A substrate-free layer, 0.75 nm thick, parallel to the (101) plane of CuAl2 in I4/mcm, tetragonal (atomic layers: 12, termination: Al on Cu (both surfaces), as-cut outer layer spacing: 0.34 Å, adsorbate: O (ordered, top surface, 4.3 atoms/nm²), temperature: 300 K, current direction: [1-1-1], projection: atomic spheres) was studied in r2SCAN, where its share of the ballistic conductance (layer 6 from the top, Al) equals 6.0 %, its share of the ballistic conductance (layer 7 from the top, Al) equals 6.0 %, its share of the ballistic conductance (layer 8 from the top, Cu) equals 13.9 %, its share of the ballistic conductance (layer 9 from the top, Al) equals 5.3 %, its share of the ballistic conductance (layer 10 from the top, Al) equals 4.5 % and its share of the ballistic conductance (layer 11 from the top, Cu) equals 13.1 %.
Within r2SCAN, a free-standing 1.12 nm thick (111) film of RuAl in Pm-3m (13 atomic layers, both faces Al-terminated, with 6.5 H atoms/nm² adsorbed in an ordered layer on the top face, 300 K, current along [10-1], by projection on atomic spheres) is found to have a share of the ballistic conductance (layer 3 from the top, Al) of 0.8 %.
A substrate-free layer, 1.19 nm thick, parallel to the (0001) plane of Co in P6_3/mmc, hexagonal (6-atomic-layer slab, ordered N adsorption on the top side at 9.6 × 10¹⁴ atoms/cm², conduction along [11-20] at 300 K, site-projected within atomic spheres) was studied in PBEsol, where its share of the ballistic conductance (on the adsorbed N) equals 2.5 %, its share of the ballistic conductance (layer 1 from the top) equals 20.6 %, its share of the ballistic conductance (layer 2 from the top) equals 15.3 %, its share of the ballistic conductance (layer 3 from the top) equals 14.0 %, its share of the ballistic conductance (layer 4 from the top) equals 17.0 % and its share of the ballistic conductance (layer 5 from the top) equals 13.3 %.
An unsupported Ø 1.07 nm nanowire with [110] axial orientation, made of ZrN in Fm-3m, cubic (periodic Zr12N12 cell of 24 atoms, current parallel to the wire at 300 K, weighted by atomic-sphere projections) was studied in r2SCAN (remark: magnetic here, unlike the bulk, perhaps spuriously), where its share of the ballistic conductance (on the undercoordinated atoms) equals 59.0 %.